Calculated properties

compound & space group & functional & result \\
\hline
YOF & Pnma & r²SCAN & average phonon frequency of the Y atoms 202 cm-1; average phonon frequency of the O atoms 441 cm-1; average phonon frequency of the F atoms 254 cm-1 \\
Cu$_2$GeS$_3$ & Cmc2$_1$ & r²SCAN & average phonon frequency of the Cu atoms 119 cm-1; average phonon frequency of the Ge atoms 193 cm-1; average phonon frequency of the S atoms 271 cm-1 \\
TiOBr & Pmmn & r2SCAN+U+rVV10 & average phonon frequency of the Ti atoms 262 cm-1; average phonon frequency of the O atoms 421 cm-1; average phonon frequency of the Br atoms 120 cm-1 \\
ZrSeS$_2$ & P2$_1$/m & r2SCAN+rVV10 & average phonon frequency of the Zr atoms 189 cm-1; average phonon frequency of the Se atoms 165 cm-1; average phonon frequency of the S atoms 246 cm-1 \\
NaMnCl3 & R-3 & r2SCAN+U & average phonon frequency of the Na atoms 152 cm-1; average phonon frequency of the Mn atoms 147 cm-1; average phonon frequency of the Cl atoms 156 cm-1 \\
NiZnLa$_2$O$_6$ & R-3 & r2SCAN+U & average phonon frequency of the La atoms 129 cm-1; average phonon frequency of the Zn atoms 207 cm-1; average phonon frequency of the Ni atoms 361 cm-1; average phonon frequency of the O atoms 391 cm-1 \\
ZnHg$_2$S$_3$ & Cmc2$_1$ & r²SCAN & average phonon frequency of the Hg atoms 56 cm-1; average phonon frequency of the Zn atoms 145 cm-1; average phonon frequency of the S atoms 248 cm-1 \\
Co(C$_{10}$H$_8$N$_2$)(C$_2$O$_4$) & C2 & r2SCAN+rVV10 & average phonon frequency of the N atoms 727 cm-1; average phonon frequency of the H atoms 1678 cm-1; average phonon frequency of the Co atoms 217 cm-1; average phonon frequency of the C atoms 874 cm-1; average phonon frequency of the O atoms 511 cm-1 \\
Hf3TiO8 & P-1 & r²SCAN & average phonon frequency of the Hf atoms 168 cm-1; average phonon frequency of the Ti atoms 302 cm-1; average phonon frequency of the O atoms 463 cm-1 \\
CsAgBr2 & P4/nmm & r2SCAN+rVV10 & average phonon frequency of the Cs atoms 50 cm-1; average phonon frequency of the Ag atoms 74 cm-1; average phonon frequency of the Br atoms 85 cm-1 \\
α-UO$_4$H$_2$ & - & r2SCAN+rVV10 & average phonon frequency of the U atoms 146 cm-1; average phonon frequency of the O atoms 422 cm-1; average phonon frequency of the H atoms 1655 cm-1 \\
B$_6$P & R-3m & r²SCAN & average phonon frequency of the B atoms 730 cm-1; average phonon frequency of the P atoms 433 cm-1 \\
IrBaO$_3$ & C2/c & r²SCAN & average phonon frequency of the Ba atoms 102 cm-1; average phonon frequency of the Ir atoms 174 cm-1; average phonon frequency of the O atoms 373 cm-1 \\
W3Mo & Fm-3m & r²SCAN & average phonon frequency of the W atoms 159 cm-1; average phonon frequency of the Mo atoms 219 cm-1 \\
Sb$_4$Se$_3$ & R-3m & r2SCAN+rVV10 & mean phonon frequency 104 cm-1; θ$_D$ (from mean phonon frequency) 200 K; largest phonon band gap 0 cm-1; zero-point energy (ZPE) 19.4 meV per atom; mass-specific isochoric heat capacity at 298 K 0.235 J g⁻¹ K⁻¹ \\
Ti3NbN4 & Pm-3m & r²SCAN & average phonon frequency of the Ti atoms 221 cm-1; average phonon frequency of the Nb atoms 175 cm-1; average phonon frequency of the N atoms 517 cm-1 \\
Al$_3$Li$_4$Ge$_3$O$_{12}$Br & P-43n & r²SCAN & average phonon frequency of the Li atoms 346 cm-1; average phonon frequency of the Al atoms 486 cm-1; average phonon frequency of the Ge atoms 303 cm-1; average phonon frequency of the O atoms 498 cm-1; average phonon frequency of the Br atoms 72 cm-1 \\
Na$_2$HPO$_3$·5H$_2$O & Pmn2$_1$ & r2SCAN+rVV10 & average phonon frequency of the Na atoms 186 cm-1; average phonon frequency of the H atoms 1681 cm-1; average phonon frequency of the P atoms 573 cm-1; average phonon frequency of the O atoms 403 cm-1 \\
SrTi(BO3)2 & R-3 & r²SCAN & average phonon frequency of the Sr atoms 120 cm-1; average phonon frequency of the Ti atoms 313 cm-1; average phonon frequency of the B atoms 891 cm-1; average phonon frequency of the O atoms 492 cm-1 \\
RbIn3S5 & P2/m & r2SCAN+rVV10 & average phonon frequency of the Rb atoms 63 cm-1; average phonon frequency of the In atoms 120 cm-1; average phonon frequency of the S atoms 229 cm-1 \\
SrSbF7 & P-1 & r²SCAN & average phonon frequency of the Sr atoms 134 cm-1; average phonon frequency of the Sb atoms 250 cm-1; average phonon frequency of the F atoms 307 cm-1 \\
Au$_4$Sc & I4/m & r²SCAN & average phonon frequency of the Sc atoms 207 cm-1; average phonon frequency of the Au atoms 87 cm-1 \\
V$_2$CuO$_6$ & P-1 & r²SCAN & average phonon frequency of the Cu atoms 196 cm-1; average phonon frequency of the V atoms 389 cm-1; average phonon frequency of the O atoms 448 cm-1 \\
GaSc$_3$C & Pm-3m & r²SCAN & mean phonon frequency 259 cm-1; θ$_D$ (from mean phonon frequency) 497 K; largest phonon band gap 77 cm-1; zero-point energy (ZPE) 48.2 meV per atom; mass-specific isochoric heat capacity at 298 K 0.493 J g⁻¹ K⁻¹ \\